Computed values

| crystal | symmetry | system | method | result | measured |
|---|---|---|---|---|---|
| cubic AlP | - | biaxial ε_∥ = +1%, (111) plane | GGA-PBEsol | theoretical band gap 1.39 eV | unstrained AlP (zincblende, F-43m): band gap 2.45 eV (298 K, indirect) |
| ScInCrO5 | No. 36 | - | r2SCAN meta-GGA | net magnetization 0.25 μB/atom | - |
| Sn3Ge4Si5 | P3m1 | -1% biaxial strain in the (0001) plane | GGA-PBEsol | cell parameter a 4.034 Å; c-axis length 20.33 Å; density 4.562 g/cm^3; nearest-neighbor distance averaged over all atoms 2.453 Å; shortest Si–neighbor distance in the first coordination shell 2.368 Å; longest Si–neighbour distance in the first coordination sphere 2.523 Å | - |
| ScCu2GaO4 | No. 12 | - | MACE-MPA-0 (machine-learned potential) | volume 12.3 Å³ per atom | - |